Simulation summary

Task: estimate the r2SCAN meta-GGA result for Sn in Si(001) under −3% strain exposed to Sb at Δμ_Sb = −0.29 eV.
Answer: surface energy 0.663 J/m², clearing potential -0.983 eV and distance to a phase boundary 0.69 eV